First-principles data

r2SCAN+rVV10 run on Rh9As8 (110) surface (Fm-3m) finished: surface energy = 1.1 J/m2
LDA run on AuZr (001) surface (P4/nmm) finished: surface energy = 1.7 J/m2